Formula	Space group	Functional	Result
Y4C7	P21/c, #14	r2SCAN meta-GGA	single-crystal elastic constant C44 53.8 GPa; single-crystal elastic constant C55 65.6 GPa; single-crystal elastic constant C66 67.4 GPa; single-crystal elastic constant C15 3.7 GPa; single-crystal elastic constant C25 11.1 GPa; single-crystal elastic constant C35 -5.0 GPa
YScO2S	P21/m, #11	r2SCAN meta-GGA	single-crystal elastic constant C46 -12.1 GPa